- ScNbRuRh [F-43m], neutral antisite Nb on the Rh sublattice, 32-atom host supercell: HISS density of states within about 0.4 eV of the Fermi energy 0.520 states/eV per atom
- PdNi7 [Fm-3m], Cd substituting for Pd, 1 in 4: PBEsol density of states within about 0.4 eV of the Fermi energy 1.512 states/eV per atom, largest local spin magnetic moment μ_spin 0.702 Bohr magnetons
- Sr3SbO6 [R-3], Hf on the Sr site (site 1 of 2), 1 of 12 replaced: r²SCAN density of states within about 0.4 eV of the Fermi energy 0.580 states/eV per atom
- Hf6ZrN7 [C2/m], neutral interstitial H atom, 42-atom host supercell: r2SCAN+SOC density of states within about 0.4 eV of the Fermi energy 0.289 states/eV per atom